Compound & Symmetry & Functional & Result \\
\hline
Ag$_2$PbSSe & I4cm & r2SCAN+rVV10 & m$_e$* (∥ ab) 0.16 m₀; m$_e$* along c 0.40 m₀ \\
C-type chromium(III) metaphosphate & Cc & r2SCAN+U & band gap pressure coefficient 35.3 meV/GPa; computed volumetric deformation potential of the energy gap -2.20 eV; computed dE_g^dir/d ln V -2.20 eV; volume dependence of the magnetic moment, ∂ln m/∂ln V 0.01; hydrostatic bulk modulus 62.2 GPa \\